| compound | system | method | remark | log10 of the uptake rate on Mo(110) over that on SiO2 (250 °C) |
|---|---|---|---|---|
| bare Mo(110) versus amorphous SiO2 with 4.1 OH per nm² | initial uptake of MoCl5 after the inhibitor 3-hexyne (100 Pa; a full layer wherever it stays), precursor at 10 Pa | transition-state theory on optB88-vdW//r²SCAN+rVV10 (no better than guessing on published processes) | r2SCAN+rVV10 missed its lab check on sticking probabilities; first steps on ideal surfaces, not a film's selectivity; one patch of a glass that a learned potential made; the slab has a lower form; this approach missed its lab check on selectivity; uptake on Mo(110) is rough; uptake on SiO2 may be too low | -0.8 |